{"formula": "SnC3Si8", "sg": "Cm", "xc": "PET-OMat-S (machine-learned potential)", "bulk modulus [GPa]": 66}